Calculations on the elementary step HCOOH(ad) → HCOO(ad) + H(ad) on acac-modified Mo(110) (ligand density 2.3 nm⁻²) (1.75 nm² cell, acac: acetylacetonate) with harmonic transition-state theory on optB88-vdW//rev-vdW-DF2 (remark: the same calculation in rev-vdW-DF2 missed its lab check on clean surfaces' barriers; the layer has a lower arrangement that the search missed; any barrier to entering the layer is left out) yield a decadic logarithm of the reactive sticking coefficient at 300 °C in the absence of blocking by the layer of 0.0.
Calculations on the elementary step NH<sub>3</sub>(ad) → NH<sub>2</sub>(ad) + H(ad) on acac-modified Ru(10-15) (ligand density 1.8 nm⁻²) (1.69 nm² cell, acac: acetylacetonate) with harmonic transition-state theory on RPBE//rev-vdW-DF2 (remark: any barrier to entering the layer is left out) yield a decadic logarithm of the reactive sticking coefficient at 300 °C in the absence of blocking by the layer of -5.9.
With harmonic transition-state theory on optB88-vdW//rev-vdW-DF2, we obtain for the reaction Rh(EtCp)(cod)* → Rh(cyclo[C(CHCH3)CHCHCHCH])(cod)* + H* on Rh(211) precovered with 7.9 NH per nm² (1.78 nm² cell, cod: 1,5-cyclooctadiene) (remark: the same calculation in rev-vdW-DF2 missed its lab check on clean surfaces' barriers; any barrier to entering the layer is left out; may be too fast, as any rise to the separated fragments isn't counted) a decadic logarithm of the reactive sticking coefficient at 300 °C in the absence of blocking by the layer of -2.2.